Computed values

We ran PBEsol on Ca2Mn2CuNiAs4 (space group I212121) and found that its net spin moment is 0.59 μB per atom.

We ran HSE06 on the (11-20) surface of MnRh3Ga2 (space group P-3m1) (6.3 Å film) and found that its net spin moment is 0.84 μB per atom.

When OsRuFe2P4 (space group Pm) is calculated with HSE06, the net spin moment is 0.16 μB per atom.

We ran r2SCAN on Co<sub>2</sub>P<sub>2</sub>O<sub>7</sub> (space group P2<sub>1</sub>/c) (remark: not the ground state) and found that its net spin moment is 0.55 μB per atom.

When a (100)-oriented surface of intermetallic Co<sub>2</sub>Cu<sub>5</sub> (space group Immm) (film 6.1 angstroms in thickness) is calculated with r2SCAN+rVV10, the net spin moment is 0.56 μB per atom.

When MnPt2Se6 (space group C2/m) is calculated with LDA, the net spin moment is 0.33 μB per atom.

When a (001) slab of intermetallic Fe<sub>3</sub>Pt<sub>2</sub> (roughly 9 Å in thickness, corresponding to a {100} face of the cubic parent) is calculated with vdW-DF-cx+SOC, the net spin moment is 1.88 μB per atom.

When the (110) surface of Fe2Ni5 (space group C2/c) (8.0 Å film) is calculated with r2SCAN, the net spin moment is 1.40 μB per atom.

When a (100)-oriented surface of HfFeNiSi<sub>2</sub> (hafnium iron nickel silicide) (space group I-4m2) (film 7.4 angstroms in thickness) is calculated with PBEsol, the net spin moment is 0.08 μB per atom.

When Mg<sub>2</sub>Co<sub>3</sub>O<sub>8</sub> (magnesium cobalt oxide) (space group C2/m) is calculated with r2SCAN, the net spin moment is 0.23 μB per atom.

We ran PBEsol on intermetallic Pd<sub>4</sub>NiPt (space group P1) and found that its net spin moment is 0.41 μB per atom.

We ran PBEsol on a (110)-oriented surface of intermetallic RuFeIr<sub>4</sub> (space group Pmmm) (film 4.4 angstroms in thickness) and found that its net spin moment is 0.42 μB per atom.